Computed values

crystal, theory, remark, result
tetragonal WSi2 (001) on a sodalite-type Ca4Al6O13 (100) substrate, r²SCAN+rVV10, this method failed a lab check: work of separation, work of separation 1.04 J/m²
AgMg (110) in contact with SiC (110) (zinc blende structure), r²SCAN+rVV10 with HSE06 band edges, -, electron barrier 0.70 eV